DFT results

(110)-oriented Ba2Pt3 surface (space group #64), film thickness 7.3 Å by hybrid DFT (HSE06) → workfunction 2.84 eV